ScAg2Ga [Fm-3m]; LDA (VWN)+SOC; theoretical band gap 0.00 eV
Ta2Si [I4/mcm], (110) plane strained biaxially by +1%; DFT-PBE; theoretical band gap 0.00 eV [experiment: unstrained Ta2Si (I4/mcm): band gap 0 eV (metallic, no gap)]
ScInN2 [P-4m2]; HSEsol; theoretical band gap 2.32 eV
Pt2Si [I4/mmm], -3% biaxial strain in the (001) plane; DFT-r2SCAN; theoretical band gap 0.00 eV
fluorite CdF2 [Fm-3m]; HSEsol; theoretical band gap 5.03 eV [experiment: band gap 8.0 eV (cubic fluorite)]
GaAl2P3 [I-4m2], +1.6% uniaxial strain along [001]; GW (G0W0@PBE) (remark: doubtful: the k-mesh, or the interpolation on it, may be too coarse); theoretical band gap 2.23 eV
PdAg [P4/mmm], in the unit cell of PdZn; DFT-r2SCAN; theoretical band gap 0.00 eV
Al2AsP [P-4m2]; WC; theoretical band gap 1.09 eV
RhTa3 [Pm-3m]; DFT-PBE; theoretical band gap 0.00 eV [experiment: RhTa3 (A15, Pm-3n): band gap 0 eV (a metal, no gap)]
zinc-blende AlP; MS2; theoretical band gap 1.99 eV [experiment: band gap 2.45 eV (300 K)]
HfC [Fm-3m], on the lattice of TaC; SCAN; theoretical band gap 0.00 eV
SiGe [R-3m]; DFT-HSE06; theoretical band gap 0.99 eV [experiment: Si0.5Ge0.5 (alloy, amorphous): optical gap 1.45 eV (film, hydrogenated a-Si,Ge:H, about 50 at.% Ge, glow discharge, Tauc plot)]
BInN2 [I-42d]; PBE0; theoretical band gap 3.80 eV
lithium niobite (LiNbO2), +1.5% (0001) biaxial strain, out-of-plane dimension fixed; HSE06@PBE; theoretical band gap 2.33 eV
SrSn2Sb2 [P-3m1]; DFT-PBEsol; theoretical band gap 0.00 eV
Al [Fm-3m], +1.6% biaxial strain in the (111) plane, other dimensions held; DFT-PBE; theoretical band gap 0.00 eV [experiment: unstrained Al (Fm-3m): band gap 0 eV (a metal, no gap)]